Calculated properties

compound  case  method  remark  mean Si 2p chemical shift (initial state) from the average binding energy in the bulk-like Si region [eV]  minimum Si 2p binding-energy shift in the initial-state approximation, referenced to the mean line inside the silicon [eV]  initial-state Si 2p binding energy shift (maximum value, zero at the mean line inside the Si) [eV]
Si(001)–SiO<sub>2</sub> interface model 3  model's 2 Si atoms bonded to three O and one Si in the Si in a stack  PBEsol on HSE06 geometries  atoms' shifts narrowly missed their lab check; one small model of the interface; the frozen core made Si's shifts 12% too large in test molecules  1.25  0.84  1.66